Calculated properties

| Formula | Space group | Functional | Result |
|---|---|---|---|
| BaV7O9 | P4/mmm | r2SCAN+U | intraband plasma frequency 1.54 eV; Fermi-surface rms average of v<sub>F</sub> 2.87 ×10⁵ m/s; product of resistivity and mean free path 60.8 ×10⁻¹⁶ Ω m²; lowest plasma frequency ω<sub>p</sub> 0.01 eV; max. plasma freq. 1.89 eV; ρ × λ (best axis) 40.5 ×10⁻¹⁶ Ω m² |
| orthorhombic Ca4AuN2 | Cmcm | DFT-r2SCAN | intraband plasma frequency 2.81 eV; Fermi-surface rms average of v<sub>F</sub> 4.94 ×10⁵ m/s; product of resistivity and mean free path 32.2 ×10⁻¹⁶ Ω m²; lowest plasma frequency ω<sub>p</sub> 1.06 eV; max. plasma freq. 4.31 eV; ρ × λ (best axis) 14.5 ×10⁻¹⁶ Ω m² |
| Mg<sub>2</sub>GaAl | P4/mmm, no. 123 | DFT-r2SCAN | intraband plasma frequency 9.20 eV; Fermi-surface rms average of v<sub>F</sub> 13.0 ×10⁵ m/s; product of resistivity and mean free path 7.81 ×10⁻¹⁶ Ω m²; lowest plasma frequency ω<sub>p</sub> 8.57 eV; max. plasma freq. 9.49 eV; ρ × λ (best axis) 7.37 ×10⁻¹⁶ Ω m² |
| Yb<sub>8</sub>Ge<sub>3</sub>Sb<sub>5</sub> | I4/mmm, no. 139 | r2SCAN+rVV10 | intraband plasma frequency 1.01 eV; Fermi-surface rms average of v<sub>F</sub> 0.75 ×10⁵ m/s; product of resistivity and mean free path 65.7 ×10⁻¹⁶ Ω m²; lowest plasma frequency ω<sub>p</sub> 0.75 eV; max. plasma freq. 1.39 eV; ρ × λ (best axis) 43.2 ×10⁻¹⁶ Ω m² |
| Nb<sub>4</sub>NiInC<sub>2</sub> | P-6m2, no. 187 | DFT-r2SCAN | intraband plasma frequency 3.26 eV; Fermi-surface rms average of v<sub>F</sub> 3.48 ×10⁵ m/s; product of resistivity and mean free path 17.4 ×10⁻¹⁶ Ω m²; lowest plasma frequency ω<sub>p</sub> 2.37 eV; max. plasma freq. 3.62 eV; ρ × λ (best axis) 13.8 ×10⁻¹⁶ Ω m² |
| La<sub>4</sub>In<sub>3</sub>Sn | I4/mmm, no. 139 | DFT-r2SCAN | intraband plasma frequency 3.18 eV; Fermi-surface rms average of v<sub>F</sub> 5.30 ×10⁵ m/s; product of resistivity and mean free path 29.4 ×10⁻¹⁶ Ω m²; lowest plasma frequency ω<sub>p</sub> 3.14 eV; max. plasma freq. 3.20 eV; ρ × λ (best axis) 28.7 ×10⁻¹⁶ Ω m² |
| YRh<sub>4</sub>CuSn<sub>2</sub> | R-3m, no. 166 | DFT-r2SCAN | intraband plasma frequency 3.66 eV; Fermi-surface rms average of v<sub>F</sub> 5.00 ×10⁵ m/s; product of resistivity and mean free path 19.3 ×10⁻¹⁶ Ω m²; lowest plasma frequency ω<sub>p</sub> 2.50 eV; max. plasma freq. 4.12 eV; ρ × λ (best axis) 15.5 ×10⁻¹⁶ Ω m² |
| Mn<sub>3</sub>Ni<sub>7</sub>Ge<sub>2</sub> | I4/mmm, no. 139 | DFT-r2SCAN | intraband plasma frequency 4.24 eV; Fermi-surface rms average of v<sub>F</sub> 4.42 ×10⁵ m/s; product of resistivity and mean free path 16.0 ×10⁻¹⁶ Ω m²; lowest plasma frequency ω<sub>p</sub> 3.68 eV; max. plasma freq. 4.50 eV; ρ × λ (best axis) 13.8 ×10⁻¹⁶ Ω m² |
| Ti<sub>2</sub>Mn<sub>2</sub>Ir<sub>2</sub>AlSi | P-4m2, no. 115 | DFT-r2SCAN | intraband plasma frequency 0.56 eV; Fermi-surface rms average of v<sub>F</sub> 1.68 ×10⁵ m/s; product of resistivity and mean free path 316 ×10⁻¹⁶ Ω m²; lowest plasma frequency ω<sub>p</sub> 0.50 eV; max. plasma freq. 0.58 eV; ρ × λ (best axis) 277 ×10⁻¹⁶ Ω m² |
| Pd6Pt2Ge | P-1 | DFT-r2SCAN | intraband plasma frequency 3.77 eV; Fermi-surface rms average of v<sub>F</sub> 2.60 ×10⁵ m/s; product of resistivity and mean free path 10.6 ×10⁻¹⁶ Ω m²; lowest plasma frequency ω<sub>p</sub> 3.30 eV; max. plasma freq. 4.28 eV; ρ × λ (best axis) 8.58 ×10⁻¹⁶ Ω m² |
| Pd<sub>8</sub>CuSb<sub>2</sub> | Immm, no. 71 | DFT-r2SCAN | intraband plasma frequency 4.51 eV; Fermi-surface rms average of v<sub>F</sub> 6.37 ×10⁵ m/s; product of resistivity and mean free path 16.0 ×10⁻¹⁶ Ω m²; lowest plasma frequency ω<sub>p</sub> 4.05 eV; max. plasma freq. 4.87 eV; ρ × λ (best axis) 13.6 ×10⁻¹⁶ Ω m² |
| TbAgSn | P6<sub>3</sub>mc, no. 186 | DFT-r2SCAN | intraband plasma frequency 1.85 eV; Fermi-surface rms average of v<sub>F</sub> 5.10 ×10⁵ m/s; product of resistivity and mean free path 81.5 ×10⁻¹⁶ Ω m²; lowest plasma frequency ω<sub>p</sub> 1.27 eV; max. plasma freq. 2.08 eV; ρ × λ (best axis) 67.2 ×10⁻¹⁶ Ω m² |
| NbPd<sub>5</sub>Al | P4/mmm, no. 123 | DFT-r2SCAN | intraband plasma frequency 3.07 eV; Fermi-surface rms average of v<sub>F</sub> 4.74 ×10⁵ m/s; product of resistivity and mean free path 30.0 ×10⁻¹⁶ Ω m²; lowest plasma frequency ω<sub>p</sub> 1.58 eV; max. plasma freq. 3.59 eV; ρ × λ (best axis) 21.7 ×10⁻¹⁶ Ω m² |
| La<sub>3</sub>Ge<sub>5</sub> | P-62c, no. 190 | DFT-r2SCAN | intraband plasma frequency 2.54 eV; Fermi-surface rms average of v<sub>F</sub> 5.10 ×10⁵ m/s; product of resistivity and mean free path 40.4 ×10⁻¹⁶ Ω m²; lowest plasma frequency ω<sub>p</sub> 1.30 eV; max. plasma freq. 2.97 eV; ρ × λ (best axis) 30.3 ×10⁻¹⁶ Ω m² |
| YMg6Ti | P4/mmm | DFT-r2SCAN | intraband plasma frequency 2.91 eV; Fermi-surface rms average of v<sub>F</sub> 5.04 ×10⁵ m/s; product of resistivity and mean free path 32.2 ×10⁻¹⁶ Ω m²; lowest plasma frequency ω<sub>p</sub> 2.65 eV; max. plasma freq. 3.03 eV; ρ × λ (best axis) 30.2 ×10⁻¹⁶ Ω m² |
| In<sub>3</sub>Te | P4/mmm, no. 123 | r2SCAN+rVV10 | intraband plasma frequency 5.40 eV; Fermi-surface rms average of v<sub>F</sub> 10.1 ×10⁵ m/s; product of resistivity and mean free path 18.8 ×10⁻¹⁶ Ω m²; lowest plasma frequency ω<sub>p</sub> 3.44 eV; max. plasma freq. 6.15 eV; ρ × λ (best axis) 14.9 ×10⁻¹⁶ Ω m² |
| Hf<sub>5</sub>Al<sub>11</sub> | P4mm, no. 99 | DFT-r2SCAN | intraband plasma frequency 3.54 eV; Fermi-surface rms average of v<sub>F</sub> 5.10 ×10⁵ m/s; product of resistivity and mean free path 21.1 ×10⁻¹⁶ Ω m²; lowest plasma frequency ω<sub>p</sub> 1.97 eV; max. plasma freq. 4.11 eV; ρ × λ (best axis) 15.8 ×10⁻¹⁶ Ω m² |
| Ag3FeCl2F6 | C2/m | r2SCAN+U | intraband plasma frequency 0.66 eV; Fermi-surface rms average of v<sub>F</sub> 1.23 ×10⁵ m/s; product of resistivity and mean free path 151 ×10⁻¹⁶ Ω m²; lowest plasma frequency ω<sub>p</sub> 0.50 eV; max. plasma freq. 0.89 eV; ρ × λ (best axis) 90.7 ×10⁻¹⁶ Ω m² |
| Mg<sub>2</sub>TiPd<sub>3</sub> | P4/mmm, no. 123 | DFT-r2SCAN | intraband plasma frequency 4.85 eV; Fermi-surface rms average of v<sub>F</sub> 4.47 ×10⁵ m/s; product of resistivity and mean free path 10.3 ×10⁻¹⁶ Ω m²; lowest plasma frequency ω<sub>p</sub> 4.80 eV; max. plasma freq. 4.96 eV; ρ × λ (best axis) 9.75 ×10⁻¹⁶ Ω m² |
| HfCuSiAs | P4/nmm, no. 129 | DFT-r2SCAN | intraband plasma frequency 3.56 eV; Fermi-surface rms average of v<sub>F</sub> 7.26 ×10⁵ m/s; product of resistivity and mean free path 29.8 ×10⁻¹⁶ Ω m²; lowest plasma frequency ω<sub>p</sub> 1.98 eV; max. plasma freq. 4.13 eV; ρ × λ (best axis) 23.2 ×10⁻¹⁶ Ω m² |
| GaCrGeO<sub>6</sub> | P4<sub>2</sub>nm, no. 102 | r2SCAN+U | intraband plasma frequency 0.44 eV; Fermi-surface rms average of v<sub>F</sub> 1.22 ×10⁵ m/s; product of resistivity and mean free path 319 ×10⁻¹⁶ Ω m²; lowest plasma frequency ω<sub>p</sub> 0.44 eV; max. plasma freq. 0.45 eV; ρ × λ (best axis) 290 ×10⁻¹⁶ Ω m² |
| Pt<sub>7</sub>CuGe<sub>2</sub> | I4/mmm, no. 139 | DFT-r2SCAN | intraband plasma frequency 4.55 eV; Fermi-surface rms average of v<sub>F</sub> 4.68 ×10⁵ m/s; product of resistivity and mean free path 12.5 ×10⁻¹⁶ Ω m²; lowest plasma frequency ω<sub>p</sub> 4.44 eV; max. plasma freq. 4.61 eV; ρ × λ (best axis) 12.3 ×10⁻¹⁶ Ω m² |
| LiMn<sub>5</sub>Br<sub>12</sub> | C2/m, no. 12 | r2SCAN+U+rVV10 | intraband plasma frequency 0.64 eV; Fermi-surface rms average of v<sub>F</sub> 1.04 ×10⁵ m/s; product of resistivity and mean free path 137 ×10⁻¹⁶ Ω m²; lowest plasma frequency ω<sub>p</sub> 0.26 eV; max. plasma freq. 0.89 eV; ρ × λ (best axis) 77.5 ×10⁻¹⁶ Ω m² |
| V<sub>2</sub>Pd<sub>8</sub>Ga | C2/m, no. 12 | DFT-r2SCAN | intraband plasma frequency 2.24 eV; Fermi-surface rms average of v<sub>F</sub> 1.95 ×10⁵ m/s; product of resistivity and mean free path 21.1 ×10⁻¹⁶ Ω m²; lowest plasma frequency ω<sub>p</sub> 2.06 eV; max. plasma freq. 2.36 eV; ρ × λ (best axis) 18.7 ×10⁻¹⁶ Ω m² |
| Gd<sub>3</sub>MgPdCd<sub>2</sub>Ga<sub>2</sub> | Amm2, no. 38 | DFT-r2SCAN | intraband plasma frequency 3.14 eV; Fermi-surface rms average of v<sub>F</sub> 4.17 ×10⁵ m/s; product of resistivity and mean free path 22.9 ×10⁻¹⁶ Ω m²; lowest plasma frequency ω<sub>p</sub> 2.66 eV; max. plasma freq. 3.74 eV; ρ × λ (best axis) 15.9 ×10⁻¹⁶ Ω m² |
| Ta<sub>2</sub>Mn<sub>3</sub>Ni | R-3m, no. 166 | DFT-r2SCAN | intraband plasma frequency 2.19 eV; Fermi-surface rms average of v<sub>F</sub> 1.73 ×10⁵ m/s; product of resistivity and mean free path 19.4 ×10⁻¹⁶ Ω m²; lowest plasma frequency ω<sub>p</sub> 2.14 eV; max. plasma freq. 2.22 eV; ρ × λ (best axis) 19.1 ×10⁻¹⁶ Ω m² |
| AgCrIO<sub>6</sub> | P-31c, no. 163 | DFT-r2SCAN | intraband plasma frequency 0.71 eV; Fermi-surface rms average of v<sub>F</sub> 1.06 ×10⁵ m/s; product of resistivity and mean free path 110 ×10⁻¹⁶ Ω m²; lowest plasma frequency ω<sub>p</sub> 0.68 eV; max. plasma freq. 0.77 eV; ρ × λ (best axis) 97.7 ×10⁻¹⁶ Ω m² |
| Pd<sub>6</sub>ZnSb<sub>2</sub> | P-62m, no. 189 | DFT-r2SCAN | intraband plasma frequency 4.29 eV; Fermi-surface rms average of v<sub>F</sub> 6.24 ×10⁵ m/s; product of resistivity and mean free path 17.5 ×10⁻¹⁶ Ω m²; lowest plasma frequency ω<sub>p</sub> 4.18 eV; max. plasma freq. 4.51 eV; ρ × λ (best axis) 14.8 ×10⁻¹⁶ Ω m² |
| Ir<sub>3</sub>Zn<sub>4</sub> | P6<sub>3</sub>/m, no. 176 | DFT-r2SCAN | intraband plasma frequency 3.50 eV; Fermi-surface rms average of v<sub>F</sub> 3.80 ×10⁵ m/s; product of resistivity and mean free path 17.3 ×10⁻¹⁶ Ω m²; lowest plasma frequency ω<sub>p</sub> 3.13 eV; max. plasma freq. 4.13 eV; ρ × λ (best axis) 13.1 ×10⁻¹⁶ Ω m² |
| Ca<sub>2</sub>Ir<sub>2</sub>AlSn<sub>3</sub> | Cm, no. 8 | DFT-r2SCAN | intraband plasma frequency 4.14 eV; Fermi-surface rms average of v<sub>F</sub> 5.86 ×10⁵ m/s; product of resistivity and mean free path 17.7 ×10⁻¹⁶ Ω m²; lowest plasma frequency ω<sub>p</sub> 3.47 eV; max. plasma freq. 5.03 eV; ρ × λ (best axis) 12.7 ×10⁻¹⁶ Ω m² |
| KIrCl<sub>6</sub> | F-43m, no. 216 | r2SCAN+rVV10 | intraband plasma frequency 1.41 eV; Fermi-surface rms average of v<sub>F</sub> 1.76 ×10⁵ m/s; product of resistivity and mean free path 46.9 ×10⁻¹⁶ Ω m²; spin polarization P of the electric current -100 % |
| CaNi<sub>2</sub>B | P6<sub>2</sub>22, no. 180 | DFT-r2SCAN | intraband plasma frequency 2.58 eV; Fermi-surface rms average of v<sub>F</sub> 2.60 ×10⁵ m/s; product of resistivity and mean free path 20.3 ×10⁻¹⁶ Ω m²; lowest plasma frequency ω<sub>p</sub> 2.32 eV; max. plasma freq. 3.04 eV; ρ × λ (best axis) 15.5 ×10⁻¹⁶ Ω m² |